Calculated properties

At the HSE06 ΔSCF on r2SCAN+rVV10 geometries level, a Si atom (bonded to H and 3 N) of intact adsorbed SiH(NMe2)3 on hydroxylated monoclinic ZrO2(-111), with 4.5 bridging OH per nm² (coverage 0.75 per nm²) (remark: its lab check passed, but had no case like this; a bond of the surface opens) shows a Si 2p3/2 binding energy (referenced to the vacuum level of the adsorbate-free surface, calibrated to one measured line) of 106.51 eV.
At the r2SCAN ΔSCF on r2SCAN+rVV10 geometries level, a Si atom (bonded to H and 3 C) of intact adsorbed SiHMe3 on amorphous Al2O3 bearing 7.2 fluorine atoms per square nanometer (θ = 0.90 nm⁻²) (remark: its lab check passed, but had no case like this; one small patch, and a learned potential made the glass; the surface is metastable, as it has a lower form) shows a Si 2p3/2 binding energy (referenced to the vacuum level of the adsorbate-free surface, calibrated to one measured line) of 106.99 eV.
According to PBEsol ΔSCF on r2SCAN+rVV10 geometries, a Si atom (in C4H12NSi; bonded to 2 H and N, and to Si of the surface) of the adsorbed product of the step Si-H* + SiH2(NEt2)2 → Si-SiH2(NEt2)* + HNEt2 on H-terminated Si0.5Ge0.5(100)-(2×1) (one H per dimer atom) (θ = 0.82 nm⁻²) (remark: its lab check passed, but had no case like this; one random arrangement of the alloy; the product may have lower forms) has a Si 2p3/2 binding energy (referenced to the vacuum level of the adsorbate-free surface, calibrated to one measured line) of 104.86 eV and a binding energy offset of the silicon 2p3/2 photoemission peak from the substrate's own peak of 0.78 eV.
At the r2SCAN ΔSCF on r2SCAN+rVV10 geometries level, a surface Si atom (bonded to F and 2 Si, and to O of the adsorbate; 1.4 Å below the adsorbate-free surface's top heavy atom) beside reacted hexafluoroacetylacetone (enol) (inserted into a surface Si-Si bond) on F/Si(100)-(2×1) (1 ML, one F per dimer atom) (θ = 0.85 nm⁻²) (remark: its lab check passed, but had no case like this; other products may be lower) shows a Si 2p3/2 binding energy (referenced to the vacuum level of the adsorbate-free surface, calibrated to one measured line) of 107.63 eV, a binding energy offset of the silicon 2p3/2 photoemission peak from the substrate's own peak of 2.08 eV, a ΔBE_initial(Si 2p3/2) vs. substrate peak of 1.26 eV and a final-state term of ΔEB(Si 2p3/2) relative to the substrate peak of 0.82 eV.
According to PBEsol ΔSCF on r2SCAN+rVV10 geometries, a Si atom (in Cl5Si2; bonded to 3 Cl and Si) of the adsorbed product of the step O-H* + Si2Cl6 → O-Si(SiCl3)Cl2* + HCl (SiCl3 = trichlorosilyl) on hydroxylated (111) surface of bixbyite-type In2O3 with a bridging OH coverage of 3.4 nm⁻² (θ = 0.56 nm⁻²) (remark: its lab check passed, but had no case like this; the product may have lower forms) has a Si 2p3/2 binding energy (referenced to the vacuum level of the adsorbate-free surface, calibrated to one measured line) of 106.74 eV.
At the r2SCAN ΔSCF on r2SCAN+rVV10 geometries level, a Si atom (in SiH3; bonded to 3 H, and to N of the surface) of reacted SiH4 (split into SiH3 (on N) and H (on Ga)) on pristine GaN (10-10) facet (θ = 1.01 nm⁻²) (remark: its lab check passed, but had no case like this; other products may be lower) shows a Si 2p3/2 binding energy (referenced to the vacuum level of the adsorbate-free surface, calibrated to one measured line) of 106.17 eV.
At the HSE06 ΔSCF on r2SCAN+rVV10 geometries level, a Si atom (in C3H9Si; bonded to 3 C, and to O of the surface) of reacted SiMe3(NMe2) (split into C3H9Si (on O) and C3H9N (with CH3 from the slab, with no bond to the surface)) on α-cristobalite SiO2(101) surface with 4.9 OCH3 groups per nm² (θ = 0.61 nm⁻²) (remark: its lab check passed, but had no case like this; other products may be lower) shows a Si 2p3/2 binding energy (referenced to the vacuum level of the adsorbate-free surface, calibrated to one measured line) of 105.55 eV and a binding energy offset of the silicon 2p3/2 photoemission peak from the substrate's own peak of -2.07 eV.
According to r2SCAN ΔSCF on r2SCAN+rVV10 geometries, a Si atom (bonded to 3 Cl and Si, and to 2 O of the surface) of intact adsorbed Si2Cl6 on bare monoclinic HfO2(001) (coverage 0.95 per nm²) (remark: its lab check passed, but had no case like this; the surface is metastable, as it has a lower form; at best metastable, as a reacted form is lower) has a Si 2p3/2 binding energy (referenced to the vacuum level of the adsorbate-free surface, calibrated to one measured line) of 107.71 eV.
According to PBEsol ΔSCF on r2SCAN+rVV10 geometries, a surface Si atom (bonded to 3 N, and to Cl of the adsorbate; 0.4 Å above the adsorbate-free surface's top heavy atom; one of 2 alike) beside intact adsorbed HfCl4 on beta-Si3N4 (10-10) (clean surface) (θ = 0.76 nm⁻²) (remark: its lab check passed, but had no case like this; partly dissociated, with a bond stretched by over 18%; at best metastable, as a reacted form is lower) has a Si 2p3/2 binding energy (referenced to the vacuum level of the adsorbate-free surface, calibrated to one measured line) of 108.28 eV and a binding energy offset of the silicon 2p3/2 photoemission peak from the substrate's own peak of 1.01 eV.
At the HSE06 ΔSCF on r2SCAN+rVV10 geometries level, a Si atom (in C3H9Si; bonded to 3 C, and to O of the surface) of reacted SiMe3Cl (split into C3H9Si (on O) and Cl (on Y)) on hydroxylated (111) surface of bixbyite-type Y2O3 with a bridging OH coverage of 3.1 nm⁻² (θ = 0.52 nm⁻²) (remark: its lab check passed, but had no case like this; other products may be lower) shows a Si 2p3/2 binding energy (referenced to the vacuum level of the adsorbate-free surface, calibrated to one measured line) of 104.66 eV.